DFT results

Calculations on the Ge_{Al}-Hf_{Al} complex in wurtzite aluminum nitride (space group P6_3mc) (charge -1, spin 1/2, about Cs symmetry, nucleus: N with 3 Al at 1.88 to 1.90 Å and 1 Ge at 2.00 Å, 4.11 Å from the atom with the most spin, mean of 2 alike) with HSE yield an isotropic hyperfine parameter A_iso of ¹⁴N of 15.6 MHz, a ¹⁴N dipolar HFCC A_dip (A∥ = A_iso + 2A_dip) of 1.43 MHz, a ¹⁴N NQCC of 1.43 MHz, an EFG asymmetry (V_xx − V_yy)/V_zz of 0.17, a Voronoi spin population of the atom of 0.030 electrons and a spin-up minus spin-down s occupation in the atom's PAW sphere of 0.005 electrons.